Simulation summary

At the HISS level, Rh2TaMg (space group I4/mmm) shows a density of states within about 0.2 eV of the Fermi level of 0.232 states/eV per atom and a mean Fermi velocity of 7.805 10⁵ m/s.

According to PBEsol, a CoMgGe(100) slab (space group P4/nmm) (t_film = 9.6 Å) has a density of states within about 0.2 eV of the Fermi level of 0.861 states/eV per atom.

At the BEEF-vdW level, a Mo5WNb6(001) slab (space group Immm) (t_film = 20.3 Å) shows a density of states within about 0.2 eV of the Fermi level of 0.756 states/eV per atom.

According to r2SCAN+rVV10+SOC, a Mo2W3V3(100) slab (space group Immm) (t_film = 4.6 Å) has a density of states within about 0.2 eV of the Fermi level of 0.994 states/eV per atom.

At the r²SCAN level, PtAuBi2 (space group R-3m) shows a density of states within about 0.2 eV of the Fermi level of 0.432 states/eV per atom and a mean Fermi velocity of 9.440 10⁵ m/s.

At the PBEsol level, the (110) surface of Sc5PtAu4 (space group P4/mmm) (9.4 Å film) (remark: doubtful) shows a density of states within about 0.2 eV of the Fermi level of 0.838 states/eV per atom.

According to PBEsol, the (11-20) surface of MgYNi2Si2 (space group P-3m1) (8.1 Å film) has a density of states within about 0.2 eV of the Fermi level of 0.642 states/eV per atom.

At the LDA level, a ZrHf2C2N(11-20) slab (space group P3m1) (t_film = 9.8 Å) shows a density of states within about 0.2 eV of the Fermi level of 0.323 states/eV per atom.